crystal & space group & case & functional & result \\
\hline
LuTiSn & P4/nmm & - & HSE06 & lowest optical phonon at the zone centre (negative if imaginary) 70.53 cm⁻¹ \\
Pt$_4$Si$_3$Ge$_5$ & P$\bar{4}$3m & - & optB88-vdW & density of states within about 0.4 eV of the Fermi level 0.385 states/eV per atom; highest zone-centre vibration of the computed cell 282.6 cm⁻¹ \\
ZnGaSnBi2Sb & Imm2 & - & r²SCAN & mean distance from Bi to its 4 nearest neighbours 2.832 Å \\
RbSc$_2$Cl$_7$ & Cmmm & +3% isotropic strain within the (001) plane & PET-OMat-S (machine-learned potential) & volume 28 Å³/atom \\
Y$_2$ScInN$_4$ & Pmmm & at 5 GPa & HSE06 & calculated band gap 1.8 eV \\
CrIr$_2$ & Fmmm & - & r²SCAN & density of states within about 0.4 eV of the Fermi level 0.907 states/eV per atom; highest zone-centre vibration of the computed cell 274.7 cm⁻¹ \\
Lu2AlGaN4 & C2/m & on the lattice of Sc2AlGaN4 & DD-RSH-CAM & calculated band gap 2.3 eV \\
GaVO$_4$ (gallium vanadate) & P2/c & at the lattice parameters of GaTaO$_4$ & HSE06 & mean distance to the nearest neighbour 1.812 Å; mean distance from the V site to its 6 nearest neighbours 1.929 Å \\